| Crystal | Symmetry | Functional | CIELAB lightness L* | Redness (a*) | CIE b* | C*_ab |
|---|---|---|---|---|---|---|
| GaMg2LaSi | I4mm, tetragonal | DFT (r2SCAN) | 77 | 1 | 0.00 | 1 |